Q: What does DFT-HSE06 give for V on Si's site with added H near the interface of nitrided SiO2 on the polar faces of 4H-SiC (4H-SiC (0001) Si-face/SiO2 after nitridation, interface 1, 3.1 Å into the 4H-SiC) (remark: one site in one model)?
A: The net spin polarization N↑ − N↓ in charge state -2 is 2 Bohr magnetons and the peak single-atom spin from Hirshfeld population analysis, on V, in the -2 charge state is 1.78 Bohr magnetons.

Q: What does DFT-HSE06 give for an O vacancy with added 2 H near the interface of amorphous HfO2 on amorphous InGa3Zn2O8 (0.7 Å into the amorphous InGa3Zn2O8 from interface 1) (remark: one site in one model; the passivant doesn't stay bonded at the defect)?
A: The net spin polarization N↑ − N↓ in charge state +4 is 0.00 Bohr magnetons.